First-principles data

compound & case & functional & remark & ΔG$_{ads}$ (harmonic approximation, 200 °C, 10 Pa) [eV] & ΔG$_{ads}$ (harmonic approximation, 300 °C, 10 Pa) [eV] & ΔG$_{ads}$ (harmonic approximation, 400 °C, 10 Pa) [eV] \\
\hline
Zn(C$_{2}$H$_{5}$)F adsorbate on Mo(110) & - & RPBE//rev-vdW-DF2 & the same calculation in rev-vdW-DF2 missed its lab check on binding energies; some starts fell apart, so it may be short-lived & 0.73 & 1.00 & 1.26 \\
BH$_{3}$ adsorbate on Ru(10$\bar{1}$1) & - & optB88-vdW//rev-vdW-DF2 & the same calculation in rev-vdW-DF2 missed its lab check on binding energies & -1.62 & -1.37 & -1.12 \\
SiClI$_{3}$ adsorbed on the Si-terminated (10$\bar{1}$1) surface of hexagonal MoSi$_{2}$ & - & optB88-vdW//rev-vdW-DF2 & the same calculation in rev-vdW-DF2 missed its lab check on binding energies & 0.52 & 0.79 & 1.05 \\
SiBr$_{4}$ adsorbate on a Si/Ti-terminated (131) slab of C54-type TiSi$_{2}$ (bulk axes a < b < c) & - & rev-vdW-DF2 & this method missed its lab check on binding energies; a pose with a barely broken bond is lower; some starts fell apart, so it may be short-lived & 0.21 & 0.44 & 0.67 \\
Hhfac adsorbed on Ir(111) & Hhfac: hexafluoroacetylacetone (enol) & optB88-vdW//rev-vdW-DF2 & the same calculation in rev-vdW-DF2 missed its lab check on binding energies & -0.20 & 0.12 & 0.44 \\